Relaxed structures from a DFT study of S on Ge's site at the Lomer edge dislocation in Ge (Fd-3m)

They can include metastable forms and reference structures, such as a clean host or a free molecule. Learned potentials proposed many of the starting structures, and made any amorphous part.

The defect in the dipole's cell (Ge559S), relaxed in r2SCAN:
560
Lattice="19.962 -20.1924 -2.0262 19.9653 20.1924 1.9898 0 0 16.0607" pbc="T T T"
Ge 20.063 -18.033 -0.017
Ge 18.18 -16.551 -0.017
Ge 22.164 -16.582 -0.02
Ge 20.49 -12.27 -0.018
Ge 24.505 -12.267 -0.023
Ge 16.584 -12.211 -0.014
Ge 12.653 -12.086 -0.011
Ge 10.637 -10.761 -0.009
Ge 14.658 -10.765 -0.013
Ge 18.558 -10.794 -0.016
Ge 22.5 -10.819 -0.021
Ge 26.572 -10.842 -0.025
Ge 8.642 -6.769 -0.011
Ge 12.637 -6.772 -0.012
Ge 16.515 -6.61 -0.014
Ge 20.392 -6.493 -0.019
Ge 24.428 -6.45 -0.024
Ge 28.563 -6.304 -0.026
Ge 32.665 -6.308 -0.03
Ge 10.64 -5.473 -0.011
Ge 14.503 -5.267 -0.013
Ge 6.787 -5.25 -0.012
Ge 18.352 -5.059 -0.017
Ge 22.334 -5.035 -0.021
Ge 26.402 -4.956 -0.024
Ge 34.818 -4.956 -0.03
Ge 30.613 -4.773 -0.028
Ge 9.397 -1.304 -0.011
Ge 11.888 -1.313 -0.012
Ge 5.642 -0.806 -0.007
Ge 15.647 -0.824 -0.017
Ge 19.683 -0.75 -0.018
Ge 1.617 -0.739 -0.006
Ge 23.726 -0.696 -0.021
Ge 37.508 -0.691 -0.036
Ge 27.831 -0.554 -0.024
Ge 33.397 -0.552 -0.031
Ge 20.889 13.748 1.919
Ge 19.694 -19.437 1.991
Ge 22.343 -15.151 1.989
Ge 18.36 -15.132 1.991
Ge 20.398 -13.697 1.989
Ge 24.431 -13.731 1.985
Ge 16.519 -13.584 1.994
Ge 10.623 -9.423 1.998
Ge 14.651 -9.425 1.994
Ge 18.555 -9.399 1.992
Ge 22.5 -9.367 1.986
Ge 26.576 -9.339 1.983
Ge 30.618 -9.335 1.979
Ge 8.602 -8.096 1.999
Ge 12.643 -8.103 1.996
Ge 16.58 -7.981 1.993
Ge 20.485 -7.92 1.989
Ge 24.502 -7.917 1.984
Ge 28.591 -7.823 1.981
Ge 10.64 -4.172 1.997
Ge 6.868 -3.894 2
Ge 14.417 -3.906 1.995
Ge 18.168 -3.642 1.99
Ge 22.153 -3.602 1.986
Ge 26.27 -3.494 1.983
Ge 34.957 -3.492 1.976
Ge 30.615 -3.238 1.98
Ge 8.872 -2.591 1.998
Ge 12.414 -2.602 1.996
Ge 5.202 -2.198 2.003
Ge 16.094 -2.22 1.992
Ge 20.046 -2.158 1.989
Ge 24.069 -2.113 1.987
Ge 37.149 -2.103 1.972
Ge 28.24 -1.97 1.983
Ge 32.984 -1.967 1.977
Ge 8.28 1.98 2.001
Ge 13.009 1.968 1.993
Ge 4.118 2.123 2.006
Ge 17.179 2.106 1.989
Ge 21.204 2.15 1.987
Ge 25.157 2.217 1.986
Ge 36.071 2.22 1.975
Ge 28.837 2.604 1.981
Ge 32.383 2.601 1.98
Ge 10.643 3.247 1.997
Ge 6.309 3.509 2.001
Ge 14.979 3.489 1.992
Ge 19.096 3.591 1.988
Ge 23.081 3.635 1.986
Ge 26.83 3.907 1.982
Ge 34.388 3.903 1.978
Ge 30.61 4.176 1.98
Ge 8.623 7.832 1.999
Ge 12.667 7.824 1.996
Ge 16.732 7.895 1.985
Ge 20.753 7.892 1.98
Ge 24.65 7.998 1.996
Ge 28.589 8.108 1.984
Ge 10.646 9.339 1.997
Ge 14.679 9.338 1.99
Ge 18.742 9.328 1.951
Ge 22.651 9.406 1.961
Ge 26.581 9.433 1.982
Ge 24.741 13.599 1.969
Ge 16.825 13.728 1.986
Ge 18.903 15.153 2.01
Ge 22.924 15.166 1.991
Ge 20.06 -18.031 3.999
Ge 22.162 -16.584 3.996
Ge 18.178 -16.549 3.999
Ge 20.49 -12.269 3.998
Ge 24.506 -12.265 3.992
Ge 16.585 -12.212 4.001
Ge 12.653 -12.087 4.003
Ge 10.637 -10.761 4.004
Ge 14.658 -10.765 4.001
Ge 18.558 -10.794 4
Ge 22.501 -10.819 3.994
Ge 26.574 -10.841 3.99
Ge 8.642 -6.768 4.009
Ge 12.637 -6.772 4.003
Ge 16.515 -6.61 4.001
Ge 20.392 -6.492 3.996
Ge 24.428 -6.451 3.991
Ge 28.563 -6.306 3.989
Ge 32.665 -6.308 3.984
Ge 10.641 -5.473 4.005
Ge 14.504 -5.267 4.003
Ge 6.788 -5.249 4.012
Ge 18.352 -5.059 3.998
Ge 22.334 -5.035 3.994
Ge 26.401 -4.956 3.99
Ge 34.819 -4.956 3.98
Ge 30.613 -4.774 3.987
Ge 9.396 -1.304 4.006
Ge 11.887 -1.313 4.003
Ge 5.642 -0.807 4.015
Ge 15.648 -0.824 3.999
Ge 19.683 -0.751 3.997
Ge 1.616 -0.739 4.019
Ge 23.726 -0.697 3.995
Ge 37.507 -0.691 3.981
Ge 27.832 -0.554 3.991
Ge 33.398 -0.552 3.985
Ge 7.868 0.568 4.008
Ge 13.419 0.553 4
Ge 3.766 0.71 4.013
Ge 17.525 0.69 3.997
Ge 21.567 0.743 3.995
Ge 25.602 0.82 3.993
Ge 35.627 0.823 3.983
Ge 29.363 1.314 3.988
Ge 31.858 1.312 3.987
Ge 10.645 4.779 4.005
Ge 14.846 4.949 4
Ge 6.443 4.965 4.01
Ge 18.912 5.023 3.997
Ge 22.898 5.05 3.994
Ge 26.743 5.271 3.989
Ge 34.473 5.265 3.985
Ge 30.609 5.478 3.987
Ge 8.596 6.317 4.007
Ge 12.693 6.309 4.004
Ge 16.82 6.44 3.999
Ge 20.855 6.476 3.996
Ge 24.724 6.611 3.991
Ge 28.608 6.775 3.989
Ge 32.607 6.774 3.985
Ge 18.683 10.703 3.996
Ge 14.7 10.83 4.003
Ge 22.69 10.785 3.993
Ge 26.553 10.771 3.991
S 20.727 12.219 3.992
Ge 16.767 12.275 4
Ge 24.637 12.258 3.992
Ge 12.684 12.366 4.003
Ge 19.107 16.606 3.999
Ge 23.088 16.584 3.995
Ge 21.204 18.059 3.996
Ge 19.696 -19.439 6.005
Ge 22.344 -15.151 6.003
Ge 18.359 -15.132 6.008
Ge 20.398 -13.697 6.004
Ge 24.432 -13.731 5.999
Ge 16.519 -13.584 6.009
Ge 10.641 -9.427 6.013
Ge 14.659 -9.425 6.009
Ge 18.558 -9.399 6.007
Ge 22.5 -9.367 6.001
Ge 26.573 -9.34 5.998
Ge 30.61 -9.333 5.995
Ge 8.628 -8.101 6.016
Ge 12.654 -8.103 6.011
Ge 16.585 -7.981 6.008
Ge 20.487 -7.92 6.004
Ge 24.502 -7.917 5.999
Ge 28.585 -7.823 5.996
Ge 10.637 -4.17 6.013
Ge 6.86 -3.885 6.019
Ge 14.416 -3.906 6.01
Ge 18.168 -3.642 6.005
Ge 22.153 -3.601 6.002
Ge 26.27 -3.494 5.998
Ge 34.959 -3.497 5.99
Ge 30.617 -3.237 5.994
Ge 8.869 -2.59 6.016
Ge 12.413 -2.601 6.012
Ge 5.185 -2.193 6.022
Ge 16.094 -2.221 6.007
Ge 20.046 -2.158 6.005
Ge 24.069 -2.114 6.002
Ge 37.164 -2.122 5.979
Ge 28.24 -1.969 5.998
Ge 32.988 -1.97 5.99
Ge 8.279 1.978 6.018
Ge 13.008 1.967 6.008
Ge 4.115 2.118 6.024
Ge 17.18 2.106 6.005
Ge 21.204 2.149 6.002
Ge 25.158 2.217 6
Ge 36.07 2.221 5.991
Ge 28.837 2.604 5.995
Ge 32.383 2.601 5.994
Ge 10.642 3.246 6.014
Ge 6.309 3.506 6.017
Ge 14.979 3.488 6.009
Ge 19.097 3.592 6.007
Ge 23.081 3.634 6.003
Ge 26.831 3.907 5.996
Ge 34.387 3.903 5.993
Ge 30.61 4.176 5.994
Ge 8.624 7.832 6.015
Ge 12.668 7.827 6.011
Ge 16.733 7.898 6.011
Ge 20.753 7.892 6.011
Ge 24.65 7.998 5.987
Ge 28.589 8.108 5.995
Ge 10.646 9.339 6.013
Ge 14.68 9.339 6.014
Ge 18.743 9.331 6.043
Ge 22.65 9.407 6.025
Ge 26.581 9.433 5.999
Ge 24.741 13.601 6.014
Ge 16.827 13.728 6.015
Ge 18.904 15.153 5.986
Ge 22.923 15.167 6
Ge 20.889 13.75 6.075
Ge 20.066 -18.035 8.013
Ge 18.181 -16.554 8.014
Ge 22.165 -16.582 8.01
Ge 20.492 -12.27 8.012
Ge 24.505 -12.266 8.008
Ge 16.586 -12.212 8.016
Ge 12.657 -12.087 8.019
Ge 10.643 -10.763 8.021
Ge 14.661 -10.765 8.017
Ge 18.559 -10.794 8.015
Ge 22.501 -10.819 8.009
Ge 26.572 -10.843 8.006
Ge 8.641 -6.768 8.022
Ge 12.637 -6.772 8.018
Ge 16.516 -6.61 8.016
Ge 20.392 -6.492 8.011
Ge 24.428 -6.451 8.007
Ge 28.561 -6.304 8.004
Ge 32.662 -6.308 8.002
Ge 10.639 -5.473 8.019
Ge 6.78 -5.255 8.022
Ge 14.503 -5.267 8.017
Ge 18.352 -5.059 8.013
Ge 22.333 -5.035 8.01
Ge 26.401 -4.955 8.006
Ge 34.816 -4.956 7.999
Ge 30.611 -4.772 8.002
Ge 9.397 -1.3 8.022
Ge 11.888 -1.312 8.02
Ge 5.646 -0.813 8.03
Ge 15.648 -0.824 8.014
Ge 19.683 -0.75 8.013
Ge 1.616 -0.744 8.03
Ge 23.727 -0.696 8.009
Ge 37.513 -0.699 7.989
Ge 27.831 -0.554 8.005
Ge 33.398 -0.554 7.998
Ge 7.867 0.571 8.03
Ge 13.42 0.555 8.017
Ge 3.769 0.702 8.031
Ge 17.525 0.69 8.013
Ge 21.568 0.743 8.011
Ge 25.602 0.821 8.008
Ge 35.63 0.817 7.994
Ge 29.364 1.313 8.002
Ge 31.858 1.311 8.001
Ge 10.648 4.782 8.022
Ge 14.845 4.947 8.017
Ge 6.443 4.965 8.025
Ge 18.913 5.022 8.016
Ge 22.899 5.051 8.01
Ge 26.739 5.275 7.999
Ge 34.472 5.264 8.001
Ge 30.608 5.479 8.001
Ge 8.597 6.315 8.022
Ge 12.695 6.31 8.018
Ge 16.819 6.434 8.022
Ge 20.857 6.475 8.023
Ge 24.721 6.619 8.001
Ge 28.608 6.776 8.003
Ge 32.606 6.774 8
Ge 14.677 10.843 8.021
Ge 18.74 10.819 8.022
Ge 22.696 10.801 8.028
Ge 26.59 10.769 8.008
Ge 24.668 12.219 8.014
Ge 16.741 12.269 8.023
Ge 20.757 12.259 8.026
Ge 12.669 12.369 8.02
Ge 19.124 16.574 8.012
Ge 23.086 16.56 8.024
Ge 21.208 18.041 8.011
Ge 19.696 -19.439 10.021
Ge 22.344 -15.151 10.019
Ge 18.361 -15.133 10.021
Ge 20.399 -13.697 10.019
Ge 24.431 -13.731 10.015
Ge 16.52 -13.585 10.023
Ge 10.641 -9.425 10.028
Ge 14.659 -9.425 10.024
Ge 18.558 -9.399 10.022
Ge 22.5 -9.367 10.017
Ge 26.573 -9.339 10.013
Ge 30.609 -9.333 10.009
Ge 8.627 -8.1 10.029
Ge 12.654 -8.103 10.026
Ge 16.585 -7.981 10.024
Ge 20.487 -7.92 10.019
Ge 24.502 -7.917 10.014
Ge 28.585 -7.822 10.011
Ge 10.638 -4.172 10.027
Ge 6.866 -3.895 10.03
Ge 14.417 -3.907 10.025
Ge 18.168 -3.642 10.02
Ge 22.154 -3.601 10.017
Ge 26.271 -3.493 10.013
Ge 34.956 -3.493 10.007
Ge 30.615 -3.237 10.01
Ge 8.87 -2.591 10.028
Ge 12.414 -2.603 10.025
Ge 5.19 -2.208 10.034
Ge 16.094 -2.221 10.022
Ge 20.046 -2.158 10.02
Ge 24.07 -2.113 10.017
Ge 37.153 -2.106 10.002
Ge 28.241 -1.968 10.013
Ge 32.983 -1.967 10.007
Ge 8.287 1.982 10.031
Ge 13.012 1.97 10.025
Ge 4.117 2.12 10.037
Ge 17.182 2.107 10.021
Ge 21.207 2.151 10.018
Ge 25.158 2.219 10.015
Ge 36.074 2.214 10.006
Ge 28.836 2.605 10.007
Ge 32.383 2.599 10.009
Ge 10.649 3.248 10.028
Ge 6.309 3.504 10.031
Ge 14.983 3.489 10.025
Ge 19.099 3.591 10.023
Ge 23.084 3.636 10.019
Ge 26.83 3.909 10.008
Ge 34.39 3.898 10.007
Ge 30.611 4.176 10.009
Ge 8.624 7.832 10.03
Ge 12.669 7.825 10.028
Ge 16.745 7.911 10.021
Ge 20.762 7.915 10.021
Ge 24.666 7.981 10.016
Ge 28.596 8.105 10.012
Ge 10.646 9.339 10.028
Ge 14.679 9.34 10.027
Ge 18.746 9.358 10.025
Ge 22.691 9.393 10.025
Ge 26.59 9.427 10.015
Ge 24.734 13.592 10.02
Ge 16.825 13.736 10.028
Ge 20.859 13.707 10.027
Ge 22.893 15.137 10.021
Ge 18.913 15.154 10.023
Ge 20.059 -18.031 12.028
Ge 22.161 -16.584 12.025
Ge 18.177 -16.549 12.028
Ge 20.491 -12.27 12.028
Ge 24.506 -12.266 12.022
Ge 16.587 -12.213 12.031
Ge 12.657 -12.088 12.033
Ge 10.643 -10.763 12.034
Ge 14.661 -10.766 12.032
Ge 18.559 -10.794 12.03
Ge 22.501 -10.819 12.024
Ge 26.573 -10.842 12.02
Ge 8.641 -6.768 12.037
Ge 12.637 -6.771 12.033
Ge 16.516 -6.61 12.031
Ge 20.392 -6.492 12.026
Ge 24.427 -6.451 12.022
Ge 28.561 -6.304 12.019
Ge 32.662 -6.307 12.015
Ge 10.64 -5.473 12.035
Ge 6.78 -5.255 12.039
Ge 14.504 -5.267 12.033
Ge 18.352 -5.059 12.028
Ge 22.333 -5.035 12.025
Ge 26.4 -4.955 12.021
Ge 34.816 -4.956 12.012
Ge 30.611 -4.772 12.018
Ge 9.396 -1.302 12.034
Ge 11.887 -1.315 12.032
Ge 5.647 -0.812 12.038
Ge 15.648 -0.826 12.03
Ge 1.615 -0.745 12.044
Ge 19.684 -0.75 12.027
Ge 23.728 -0.696 12.025
Ge 37.513 -0.699 12.015
Ge 27.831 -0.552 12.021
Ge 33.396 -0.552 12.016
Ge 13.42 0.55 12.029
Ge 7.868 0.571 12.033
Ge 3.768 0.702 12.042
Ge 17.525 0.689 12.027
Ge 21.57 0.742 12.025
Ge 25.604 0.822 12.023
Ge 35.63 0.817 12.016
Ge 29.361 1.318 12.018
Ge 31.856 1.313 12.019
Ge 10.648 4.781 12.035
Ge 6.443 4.964 12.039
Ge 14.851 4.954 12.03
Ge 18.916 5.029 12.027
Ge 22.899 5.055 12.025
Ge 26.748 5.266 12.02
Ge 34.475 5.263 12.014
Ge 30.611 5.477 12.017
Ge 8.597 6.315 12.037
Ge 12.694 6.309 12.035
Ge 16.823 6.447 12.031
Ge 20.857 6.485 12.027
Ge 24.734 6.606 12.022
Ge 28.612 6.773 12.019
Ge 32.609 6.772 12.015
Ge 14.68 10.844 12.033
Ge 18.743 10.812 12.028
Ge 22.688 10.799 12.024
Ge 26.589 10.769 12.021
Ge 24.664 12.214 12.022
Ge 16.745 12.266 12.031
Ge 20.749 12.264 12.026
Ge 12.67 12.366 12.034
Ge 19.103 16.594 12.029
Ge 23.084 16.559 12.026
Ge 21.205 18.043 12.026
Ge 19.694 -19.436 14.035
Ge 22.343 -15.152 14.033
Ge 18.359 -15.132 14.037
Ge 20.398 -13.697 14.034
Ge 24.431 -13.731 14.03
Ge 16.519 -13.583 14.04
Ge 10.642 -9.427 14.042
Ge 14.659 -9.425 14.039
Ge 18.558 -9.399 14.037
Ge 22.5 -9.367 14.032
Ge 26.573 -9.339 14.028
Ge 30.61 -9.333 14.024
Ge 8.629 -8.101 14.043
Ge 12.654 -8.103 14.041
Ge 16.584 -7.981 14.039
Ge 20.487 -7.92 14.034
Ge 24.502 -7.918 14.03
Ge 28.585 -7.822 14.027
Ge 10.636 -4.171 14.042
Ge 6.859 -3.886 14.042
Ge 14.415 -3.906 14.041
Ge 18.168 -3.642 14.036
Ge 22.153 -3.601 14.032
Ge 26.27 -3.493 14.029
Ge 34.959 -3.497 14.022
Ge 30.616 -3.237 14.026
Ge 8.868 -2.59 14.042
Ge 12.413 -2.602 14.041
Ge 5.186 -2.193 14.045
Ge 16.094 -2.222 14.038
Ge 20.046 -2.158 14.035
Ge 24.07 -2.114 14.033
Ge 37.165 -2.123 14.027
Ge 28.24 -1.968 14.028
Ge 32.987 -1.97 14.024
Ge 8.278 1.978 14.045
Ge 13.008 1.965 14.035
Ge 4.115 2.118 14.049
Ge 17.18 2.106 14.034
Ge 21.206 2.15 14.032
Ge 25.159 2.218 14.031
Ge 36.07 2.221 14.021
Ge 28.836 2.606 14.028
Ge 32.382 2.602 14.026
Ge 10.641 3.245 14.042
Ge 6.308 3.506 14.046
Ge 14.978 3.486 14.035
Ge 19.097 3.591 14.032
Ge 23.083 3.636 14.031
Ge 26.83 3.91 14.031
Ge 34.387 3.903 14.023
Ge 30.61 4.178 14.026
Ge 8.624 7.832 14.044
Ge 12.669 7.827 14.041
Ge 16.746 7.912 14.038
Ge 20.762 7.915 14.032
Ge 24.666 7.981 14.028
Ge 28.596 8.105 14.027
Ge 10.646 9.34 14.043
Ge 14.679 9.341 14.039
Ge 18.747 9.359 14.032
Ge 22.69 9.393 14.022
Ge 26.59 9.426 14.027
Ge 24.734 13.592 14.024
Ge 16.826 13.737 14.034
Ge 20.859 13.707 14.026
Ge 22.894 15.137 14.029
Ge 18.913 15.155 14.033
Ge 13.419 0.554 16.045
Ge 17.525 0.69 16.042
Ge 21.568 0.743 16.039
Ge 25.602 0.821 16.039
Ge 35.627 0.822 16.027
Ge 29.363 1.314 16.034
Ge 31.857 1.312 16.033
Ge 10.645 4.779 16.05
Ge 14.844 4.945 16.041
Ge 18.912 5.022 16.039
Ge 22.899 5.051 16.038
Ge 26.739 5.276 16.041
Ge 34.472 5.266 16.031
Ge 30.607 5.479 16.034
Ge 12.693 6.308 16.047
Ge 16.817 6.433 16.036
Ge 20.856 6.475 16.03
Ge 24.721 6.619 16.042
Ge 28.607 6.777 16.036
Ge 32.606 6.775 16.032
Ge 14.677 10.844 16.046
Ge 18.741 10.819 16.034
Ge 22.696 10.802 16.019
Ge 26.591 10.769 16.033
Ge 24.668 12.218 16.03
Ge 16.741 12.269 16.038
Ge 20.757 12.26 16.026
Ge 12.669 12.369 16.049
Ge 19.124 16.573 16.048
Ge 23.086 16.56 16.028
Ge 21.208 18.041 16.042
Ge 7.868 0.568 16.054
Ge 3.766 0.71 16.06
Ge 6.443 4.966 16.054
Ge 8.596 6.316 16.051
